Calculated properties

Formula & Symmetry & Case & Method & Longitudinal elastic stiffness given to AMSET [GPa] \\
\hline
CdSiSb2 & I-42d & temperature: 600, bands: hse06, carriers: electrons, doping: 19 & strained cells' stresses (r2SCAN) & 86 \\
Sc$_5$Pt$_2$Au$_3$Sn$_3$Bi$_2$ & Imm2, #44 & temperature: 300, bands: hse06, carriers: holes, doping: 19 & strained cells' stresses (r2SCAN) & 167 \\
CuAs$_2$ & Pca2$_1$, #29 & temperature: 600, bands: hse06, carriers: electrons, doping: 19 & strained cells' stresses (r2SCAN) & 128 \\
half-Heusler NbCoSn & - & temperature: 300, bands: hse06, carriers: holes, doping: 19 & strained cells' stresses (r2SCAN) & 283 \\
AgCu$_2$AsS$_4$ & I$\bar{4}$2m, #121 & - & strained cells' stresses (r2SCAN) & 107 \\
TlLaSe$_2$ & Fd$\bar{3}$m, #227 & temperature: 600, bands: hse06, carriers: holes, doping: 19 & strained cells' stresses (r2SCAN+rVV10) & 72 \\
KIn$_3$Se$_4$ & I422, #97 & temperature: 600, bands: hse06, carriers: electrons, doping: 19 & strained cells' stresses (r2SCAN+rVV10) & 49 \\
Cu$_2$CdSiTe$_4$ & I$\bar{4}$, #82 & temperature: 600, bands: hse06, carriers: electrons, doping: 19 & strained cells' stresses (r2SCAN) & 84 \\
BaHfS3 & Pnma & temperature: 600, bands: hse06, carriers: electrons, doping: 19 & strained cells' stresses (r2SCAN+rVV10) & 135 \\
HgCd$_2$ZnSb$_4$ & P2$_1$, #4 & temperature: 600, bands: hse06, carriers: holes, doping: 19 & strained cells' stresses (r2SCAN) & 77 \\
Cu2BeSnTe4 & I-4 & - & strained cells' stresses (r2SCAN+rVV10) & 93 \\
CdHfN$_2$ & R$\bar{3}$m, #166 & temperature: 600, bands: hse06, carriers: holes, doping: 19 & strained cells' stresses (r2SCAN) & 293 \\
BiGaGe$_2$Te$_6$ & R3, #146 & temperature: 600, bands: hse06, carriers: holes, doping: 19 & strained cells' stresses (r2SCAN+rVV10) & 47 \\
KInSiTe$_4$ & I222, #23 & temperature: 900, bands: hse06, carriers: electrons, doping: 19 & strained cells' stresses (r2SCAN) & 23 \\
CuAuAl$_2$Te$_4$ & I$\bar{4}$, #82 & temperature: 600, bands: hse06, carriers: electrons, doping: 19 & strained cells' stresses (r2SCAN) & 86 \\
Na$_2$ZnPbSn$_4$ & P1, #1 & temperature: 600, bands: hse06, carriers: holes, doping: 19 & strained cells' stresses (r2SCAN) & 62 \\
GeSiTe$_3$ & P$\bar{3}$, #147 & temperature: 600, bands: hse06, carriers: electrons, doping: 19 & strained cells' stresses (r2SCAN+rVV10) & 29 \\
Ba$_2$AgBi & Fm$\bar{3}$m, #225 & temperature: 300, bands: hse06, carriers: holes, doping: 19 & strained cells' stresses (r2SCAN+rVV10) & 55 \\
In$_2$GeS & Pna2$_1$, #33 & temperature: 900, bands: hse06, carriers: holes, doping: 19 & strained cells' stresses (r2SCAN) & 82 \\
aluminum antimonide & - & temperature: 600, bands: hse06, carriers: electrons, doping: 19 & strained cells' stresses (r2SCAN) & 99 \\
CdZnSb$_2$ & P2$_1$/c, #14 & temperature: 600, bands: hse06, carriers: holes, doping: 19 & strained cells' stresses (r2SCAN) & 87 \\
perovskite barium zirconium sulfide & Pnma, #62 & - & strained cells' stresses (r2SCAN+rVV10) & 127 \\
Be$_2$Sn$_2$As$_3$P & C2, #5 & - & strained cells' stresses (r2SCAN) & 135 \\
YInN$_2$ & R$\bar{3}$m, #166 & temperature: 600, bands: hse06, carriers: holes, doping: 19 & strained cells' stresses (r2SCAN) & 293 \\
NaBiSe$_2$ & Fd$\bar{3}$m, #227 & temperature: 600, bands: hse06, carriers: electrons, doping: 19 & strained cells' stresses (r2SCAN+rVV10) & 77 \\
BaCu$_2$GeTe$_4$ & P3$_1$21, #152 & temperature: 600, bands: hse06, carriers: electrons, doping: 19 & strained cells' stresses (r2SCAN+rVV10) & 68 \\
LiTiCoSi & F$\bar{4}$3m, #216 & temperature: 900, bands: hse06, carriers: holes, doping: 19 & strained cells' stresses (r2SCAN) & 317 \\
TlInSe2 & R-3m & temperature: 600, bands: hse06, carriers: electrons, doping: 19 & strained cells' stresses (r2SCAN+rVV10) & 80 \\
LiAgSn$_2$Si$_3$As$_6$ & I222, #23 & temperature: 300, bands: hse06, carriers: holes, doping: 19 & strained cells' stresses (r2SCAN+rVV10) & 75 \\
rock-salt strontium telluride & Fm$\bar{3}$m, #225 & - & strained cells' stresses (r2SCAN+rVV10) & 68 \\
Ag2AuGe5P6 & I-42m & temperature: 900, bands: hse06, carriers: electrons, doping: 19 & strained cells' stresses (r2SCAN+rVV10) & 138 \\
ZnAs$_2$Cl$_2$ & R$\bar{3}$m, #166 & temperature: 900, bands: hse06, carriers: electrons, doping: 19 & strained cells' stresses (r2SCAN+D4) & 44 \\